First-principles data

Compound  Space group  Theory  Remark  Total Fermi surface area, summed over both spins [Å⁻²]  Average Fermi velocity [×10⁵ m/s]  N(E$_F$) [states/(eV atom)]
ReCoB  Pnma  RPBE  not checked against measurements; the lattice has imaginary phonons at 295 K in one or more functionals  21.4  2.18  0.679
TiRuP  P-62m, hexagonal  LAK  not checked against measurements; the lattice has imaginary phonons at 295 K in one or more functionals  19.9  2.19  1.03